monoclinic ZrO2 in P21/c, Li on Zr's site, charge -2, spin 1/2, about C1 symmetry, nucleus: Zr with 7 O at 2.05 to 2.25 Å, 2.23 Å from the atom with the most spin / r2SCAN on HSE06 geometries (remark: this charge is never the stable one) / quadrupole coupling eQVzz/h of ⁹¹Zr: -25.5 MHz / net spin on the atom (in its Voronoi cell): -0.014 electrons